Simulation summary

Calculations on an N atom (bonded to 2 H and N, and to Si of the surface) of intact adsorbed N2H4 on α-cristobalite SiO₂(101) at a surface fluorine coverage of 4.9 nm⁻² (adsorbed at an areal density of 0.61/nm²) with r²SCAN on r²SCAN+rVV10 geometries yield a ground-state Bader charge of N of -0.90 e, a Bader charge on N in the core-hole state, including the charge of the hole of -0.99 e and a ΔN_Bader of the adsorbate (core-hole state minus ground state, overestimates charge transfer) of 0.14.
With optB88-vdW//rev-vdW-DF2, we obtain for Co(tmeda)Cl2 adsorbed on Si-terminated CoSi2(111) (tmeda: tetramethylethylenediamine) (remark: the same calculation in rev-vdW-DF2 missed its lab check; some starts fell apart, so it may be short-lived) an energy of adsorption (negative = exothermic) of -2.35 eV and a formation energy referenced to solid Co and gas-phase CH₄, NH₃, HCl and H₂ of 2.47 eV.
With RPBE, we obtain for S diffusion along the Σ13 (431)[-111] symmetric tilt grain boundary in fcc Cu (remark: the same calculation in r2SCAN missed its lab check; may depend on the cell's width) a S interstitial/interstitialcy migration energy, [1̄11] direction of 0.84 eV and a S interstitial/interstitialcy migration energy, [25̄7] direction of 0.96 eV.
Calculations on a C_S-V_S pair in 2H-MoS₂ (2H polytype, at the measured lattice, charge 0, C3v symmetry, local vibrational mode: the 2nd highest of 2) with r²SCAN yield an ω_harm of 534 cm-1 and a harmonic vibrational wavenumber after ¹²C → ¹³C isotopic substitution of the defect's C of 519 cm-1.
Calculations on a Sn_Nb center in trigonal LiNbO₃ with HSE yield a Sn displacement from the ideal lattice site, charge state +3 of 0.40 Å, a minimum Sn–O interatomic distance in charge state +2 of 1.97 Å, a Sn displacement from the ideal lattice site, charge state +2 of 0.31 Å, a minimum Sn–O interatomic distance in charge state +1 of 1.98 Å and a Sn displacement from the ideal lattice site, charge state +1 of 0.17 Å.
Calculations on an F atom (in C4F3; bonded to C; F-C 1.36 Å; one of 2 alike) of reacted hexafluorobutadiene (split into 3 × F (on La) and C4F3 (on La and O)) on bare h-La₂O₃(0001) (adsorbed at an areal density of 0.83/nm²) with r²SCAN ΔSCF on r²SCAN+rVV10 geometries (remark: not checked against measurements; other products may be lower; a little less sure, as it converged slowly) yield a core-level F 1s binding-energy shift (relative to F bonded to C in gaseous C4F6, a weighted mean over 6 such atoms) of -2.82 eV and a final-state (screening) part of the F 1s shift (relative to F bonded to C in gaseous C4F6, a weighted mean over 6 such atoms) of -1.43 eV.
With PBEsol at r²SCAN's lattice, we obtain for N on O's site next to Si on Al's site in rhombohedral LaAlO3 in R-3c (charge +1, C1 symmetry) an average Si–O bond length over 5 bonds to the defect Si of 1.825 Å and a N–Si bond length at the defect of 1.833 Å.
With HSE06 on r²SCAN geometries, we obtain for an O atom (bonded to 3 Ga at 1.85 to 1.99 Å) in a-In–Ga–Zn–O with cation ratio In:Ga:Zn = 1:4:1 (melt-quench model no. 5, without defects) (remark: such values missed their lab check; a learned potential made the glass) a ¹⁷O quadrupole coupling C_Q (eQV_zz/h) of 4.93 MHz.
Calculations on vanadium (V, which isn't a vacancy) on Ge's site in diamond-cubic Ge in Fd-3m (at the measured lattice, charge -1, spin 1, about Td symmetry, nucleus: V with 4 Ge at 2.46 to 2.47 Å, part of the defect and with the most spin) with DD-PBE0 on HSE06 geometries (remark: transition-metal guests' couplings missed their lab check; the orbital term is left out, and may be large) yield an isotropic hyperfine constant a_iso of vanadium-51 of -33.9 MHz and a ⁵¹V anisotropic hyperfine coupling constant b (A∥ = A_iso + 2b) of 0.00 MHz.
Calculations on the reaction Co2(CO)8(g) + SiH2I2(g) → Co2Si(s) + 8 CO(g) + 2 HI(g) with r²SCAN+rVV10//rev-vdW-DF2 (remark: this method missed its lab check, putting depositions too far uphill) yield a reaction energy without zero-point or thermal corrections of 6.56 eV, a Gibbs reaction energy at 200 °C, all gases at 1 bar each of 0.64 eV, a Gibbs reaction energy at 300 °C, all gases at 1 bar each of -0.47 eV and a Gibbs reaction energy at 400 °C, all gases at 1 bar each of -1.58 eV.
Calculations on the reaction [CH3][N]1[SiH]2[N]([CH3])[C]12[CH3]* → cyclo[C(CH3)N(CH3)SiHN(CH3)]* on Co(0001) with harmonic transition-state theory on RPBE//rev-vdW-DF2 (remark: it probably has a faster way to split; an earlier saddle may be higher; further bonds break past the saddle) yield a lg(k_fwd/s⁻¹) at 200 °C of -7.0, a lg(k_fwd/s⁻¹) at 300 °C of -4.2, a lg(k_fwd/s⁻¹) at 400 °C of -2.2, a log10(k_−1/s⁻¹), reverse step, T = 300 °C of 9.9 and a common logarithm of the reaction probability per molecule striking the surface from the gas at 300 °C of -2.2.
Calculations on hafnium diffusion by exchange with a vacancy in NiSi in Pnma, orthorhombic (Ni-substitutional, in a pair with V_Ni, axes chosen so that c > a > b) with r²SCAN (remark: not checked against measurements; the host rearranges differently round the pair and the lone vacancy) yield a solute–vacancy binding energy (positive = attractive) of 0.78 eV.
With r²SCAN, we obtain for interstitial O near the interface of amorphous SiO2 on amorphous InGaZnO4 (model 2) (4.0 Å into the amorphous InGaZnO4 from interface 2, bonded to 2 In + 1 Zn at charge +2, bonded to 2 In + 1 Zn at charge -2) (remark: one site in one model; the glass itself may hold the carrier; the defect moves or rebonds away from this site; not converged with the cell's size; the same calculation in HSE06 missed its lab check) a thermodynamic charge-state transition energy (0/-2) measured from the valence band top of amorphous InGaZnO₄ of 0.96 eV.
Calculations on a Si dangling bond (backed by two O and one Si) with added S near the interface of SiO2 on Si(001) (model 2) (distance from interface 1 into the amorphous SiO₂: 0.9 Å) with HISS (remark: one site in one model; the defect moves or rebonds away from this site; the site was built around H, so may be tight; a lower structure may be missing; the passivant also bonds to other atoms; not checked against measurements) yield a dissociation energy for release of a free S atom, defect charge q = +1 in both initial and final states of 0.40 eV.
With RPBE//rev-vdW-DF2, we obtain for the reaction Al(N(CH3)2)(hfac)* → Al(hfac)* + N(CH3)2* on Al/Cu-terminated η2-CuAl(001) (axes b < c < a) (hfac: hexafluoroacetylacetonate) (remark: this method puts whole depositions too far uphill) a reaction energy with each species adsorbed separately of 0.57 eV.
Calculations on RuCp2 adsorbed on GaN(10-10), with one F on each top Ga and one H on each top N (molecularly adsorbed at 1.01 per nm²) with HSE06-D3//r²SCAN+rVV10 (remark: not checked against measurements; the gap nearly closes, so it's sensitive to the cell and method) yield an adsorption energy, defined as E(adsorbate/surface) − E(surface) − E(free adsorbate) of -0.64 eV.
With transition-state theory with Eckart tunneling on r²SCAN-D4//ωB97X-D3(BJ), we obtain for the gas-phase protolysis Zn(C2H5)2 + H2O2 → Zn(C2H5)(OOH) + C2H6 (remark: the same calculation in ωB97M-V missed its lab check on rates) a common logarithm of the high-pressure limiting rate coefficient in cm³ molecule⁻¹ s⁻¹ at 100 °C of -18.9, a common logarithm of the high-pressure limiting rate coefficient in cm³ molecule⁻¹ s⁻¹ at 200 °C of -18.0, a common logarithm of the high-pressure limiting rate coefficient in cm³ molecule⁻¹ s⁻¹ at 300 °C of -17.4 and a common logarithm of the high-pressure limiting rate coefficient in cm³ molecule⁻¹ s⁻¹ at 400 °C of -16.9.
With ωB97M-V//ωB97X-D3(BJ), we obtain for the gas-phase dissociative ionization e⁻ + BMe2(CH2Ph) → BMe2⁺ + CH2Ph + 2 e⁻ (remark: not checked against measurements) a thermodynamic threshold energy at 0 K of 9.84 eV.
With r²SCAN on HSE06 geometries, we obtain for a Mg_C-V_C pair in C in Fd3̄m, cubic (charge +1, spin 3/2, about C2h symmetry, nucleus: C with 4 C at 1.53 to 1.56 Å, 4.46 Å from the atom with the most spin, mean of 4 alike) (remark: a state with opposed spins is lower; the ground state is unsure; in a test radical the isotropic part was over 25% off the all-electron value) an A_iso(¹³C) of 5.72 MHz and a dipolar part of the ¹³C hyperfine interaction, (A∥ − A_iso)/2 of 0.87 MHz.
Calculations on a Ga atom (bonded to 6 O; 3.83 Å from the defect) at an O vacancy (charge 0; the missing O was bonded to 3 Ga; nearest metals Ga at 1.4 Å, Ga at 1.5 Å, Ga at 2.8 Å, Ga at 3.2 Å and Ga at 3.3 Å) in Ga₂O₃ with an amorphous structure with r²SCAN (remark: such values missed their lab check; a learned potential made the glass) yield a ⁷¹Ga QCC (C_Q) of -21.5 MHz and an EFG tensor asymmetry of 0.42.
Calculations on the gas-phase protolysis Rh(EtCp)(cod) + HCl → Rh(cod)Cl + EtCpH (EtCpH: 1-ethylcyclopentadiene, cod: 1,5-cyclooctadiene) with ωB97M-V//ωB97X-D3(BJ) (remark: this method missed its lab check on transition metals' reaction enthalpies) yield a 298 K reaction enthalpy of 83.9 kJ mol⁻¹, a reaction free energy ΔG at 100 °C and 1 bar of 61.5 kJ mol⁻¹, a reaction free energy ΔG at 200 °C and 1 bar of 55.4 kJ mol⁻¹, a reaction free energy ΔG at 300 °C and 1 bar of 49.5 kJ mol⁻¹ and a reaction free energy ΔG at 400 °C and 1 bar of 43.6 kJ mol⁻¹.
With HISS, we obtain for model 2 of the a-HfO₂/a-SiO₂ interface with a nearby oxygen vacancy (1.0 Å into the amorphous HfO2 from interface 1, total charge +2, reaction: H in the O vacancy + H on a nearby anion → the vacancy + H2) (remark: one path at one site in one model; not checked against measurements) an Ea,rev of 0.22 eV.
Calculations on the ligand transfer F* + BCl3 → Cl* + BFCl2, which hands Cl to a top Al atom (originally bonded to 2 O and 2 F) on fluorinated α-Al2O3(0001), with 10.2 F per nm² (1.37 nm² cell) with transition-state theory on ωB97M-V//r²SCAN+rVV10 (remark: r2SCAN+rVV10 missed its lab check on barriers; a lower path may exist; the starting site has a lower form) yield a common logarithm of the reaction frequency per free site in s⁻¹ at 350 °C, gas supplied at 1 Torr of 4.3 and a log10 k (k in s⁻¹) at 150 °C, starting from the adsorbed state of 12.0.
Calculations on a Cl_As center in GaAs (q = 0, C2v) with HSE06 at r²SCAN's lattice yield a Cl–Ga separation averaged over 2 neighbours of the defect's chlorine atom (64-site supercell, single-k-point sampling) of 2.409 Å.
With HISS, we obtain for W_Ga near the a-Al₂O₃/a-InGa₃Zn₂O₈ interface (layer: amorphous InGa₃Zn₂O₈, distance from interface 1: 0.6 Å, bonded atoms: 4 O) (remark: one site in one model; one charge is only metastable; the glass itself may hold the carrier; includes a wider rearrangement of the stack; a lower state of another sort isn't counted; not converged with the cell's size) a thermodynamic charge-state transition energy (+3/+2) measured from the valence band top of amorphous InGa₃Zn₂O₈ of 3.95 eV and a thermodynamic charge-state transition energy (+3/+1) measured from the valence band top of amorphous InGa₃Zn₂O₈ of 3.91 eV.
With HSE06-D3(BJ)//r²SCAN+rVV10, we obtain for the reaction CH3* → CH2* + H* (decomposition of an adsorbed fragment; the group's H moves to a surface N atom that is three or more bonds from its site, and its C atom bonds to a surface In atom that is two bonds from its site) at two bonded surface atoms (In-CH3 and N-H) on otherwise unpassivated InN(101̄0) surface (1.61 nm² supercell) (remark: not checked against measurements) an energy of reaction of 0.23 eV and a ΔEr to the product at the lowest-energy site found of -0.66 eV.
Calculations on an O atom (bonded to 2 Ga and 1 Zn; to 1 Ga and 2 Zn without the defect; 2.62 Å from the defect) at an O vacancy with one H 2.1 Å away (charge -1; as H on metal; the missing O was bonded to 1 In, 1 Ga and 1 Zn; the metals nearest to the vacant site are Zn at 1.5 Å, Ga at 1.6 Å, In at 2.4 Å, Ga at 3.1 Å and Zn at 3.3 Å) in amorphous In-Ga-Zn oxide (In:Ga:Zn = 1:3:2) with r²SCAN (remark: not checked against measurements; a learned potential made the glass; the structure isn't a minimum in HSE06; metals trap two of the electrons, and in HSE06 such forms are almost never as stable as charge +1; without the cell's charged background, about 0.2 eV higher per unit of positive charge; with the core hole its sign may differ) yield an initial-state O 1s binding energy relative to the average for oxygen in the defect-free film of -0.03 eV and an O 1s BE shift (initial state only, same atom, defective minus pristine) of -0.32 eV.
With B3LYP-D4/C-PCM, we obtain for the second intermediate in the aqueous oxidation of the Si-Si bond of Si(SiH3)F2-SiH3 (a cluster model of silicon) by H2O2 (1 further explicit water, etchant at 1 mol/L, multistep oxidation; at this point: adduct) a d(Si–Si) for the bond to the leaving group of 2.358 Å, an interatomic distance between Si and O in the new bond of 1.818 Å and an angle of the new bond relative to the bond to the leaving group of 97 degrees.
Calculations on a random O atom in InGaZnO₄ (amorphous, low density, 4.75 g/cm³) (no defects introduced) with r²SCAN with a full core hole (remark: such values missed their lab check; a learned potential made the glass) yield a 64-site mean of the normalised first moment M1/M0 of the O K-edge XAS (528–548 eV integration window, 1 eV broadening, calibrated against the measured ZnO peak) of 538.52 eV, an O K-edge absorption centroid (528–548 eV, 1 eV broadening, calibrated to the measured ZnO peak, minimum over 64 sites) of 538.02 eV, an O K-edge absorption centroid (528–548 eV, 1 eV broadening, calibrated to the measured ZnO peak, maximum over 64 sites) of 539.13 eV, a 1σ spread of the O K-edge absorption centroid over 64 sites of 0.21 eV, a center of gravity of the O K-edge absorption between 528 and 548 eV, averaged over the 7 sites with 2 Ga and 1 Zn nearest neighbors (1 eV broadening, calibrated against the experimental ZnO peak) of 538.61 eV and a center of gravity of the O K-edge absorption between 528 and 548 eV, averaged over the 9 sites with 2 In and 1 Ga nearest neighbors (1 eV broadening, calibrated against the experimental ZnO peak) of 538.46 eV.
Calculations on the band of the bend of OH bonded to three Ti (6 modes per cell) at the reacting site before the step O-H* + MoO2Cl2 → O-MoO2Cl* + HCl on TiN(111) with the next N layer sites fully taken by O and one third of the O capped with H (0.9 nm² surface cell) with r²SCAN+rVV10 (remark: such values missed their lab check in r2SCAN+rVV10; an idealized termination; less sure, as it couples to atoms that were held) yield a harmonic vibrational frequency (intensity-weighted average) of 634 cm-1 and a harmonic wavenumber with deuterium substituted for hydrogen of 506 cm-1.
Calculations on Co on Mg's site in MgO in Fm-3m (charge +1, atom: O with 1 Co at 1.99 Å and 5 Mg at 2.10 to 2.25 Å, 2.0 Å from the defect) with HSE06 ΔSCF on r²SCAN geometries (remark: such values missed their lab check; the ground state's spin is unsure) yield a change in oxygen 1s binding energy from its perfect-crystal value of 0.69 eV.
With LAK on r²SCAN geometries, we obtain for an O atom (bonded to 4 Zn; 2.67 Å from the defect) at interstitial H (charge -1; as H on metal; nearest metals Zn at 1.7 Å, Zn at 1.7 Å, Zn at 1.9 Å, Zn at 3.1 Å and Zn at 3.2 Å) in amorphous indium zinc oxide with an atomic In:Zn ratio of 1:5 (remark: such values missed their lab check; a learned potential made the glass; usually not the lowest form at this charge) a ¹⁷O quadrupole coupling C_Q (eQV_zz/h) of -2.09 MHz.